PET-OMat-S (machine-learned potential) gives Ga₂Al₂InSb₅ in Cc a Hill shear modulus of 24.98 GPa, a Hill Young's modulus EH of 62.89 GPa, a highest Gamma-point phonon wavenumber of the calculated cell of 296.8 cm⁻¹, an energy relative to the Imm2 ordering of -0.315 meV per atom, a Poisson's ratio νH in the Hill approximation of 0.259 and a hardness (Vickers, empirical estimate) of 3.773 GPa.